Calculated properties

Task: estimate the DFT (LDA) result for a (100)-oriented RhIr<sub>2</sub> surface (I4/mmm) (thickness t = 4.0 Å).
Answer: work function 4.52 eV